When trigonal Ga2TeS (P-3m1) (+4.5% shear strain between [1-100] and [0001]) is calculated with GW (G0W0 from PBEsol), the computed smallest direct gap is 1.493 eV.